| formula | space group | functional | volume [Å³/atom] |
|---|---|---|---|
| GaAl2N3 | P-3m1, trigonal | PBEsol | 8.7 |
| TiNbCN | Pmm2, orthorhombic | PBEsol | 10.5 |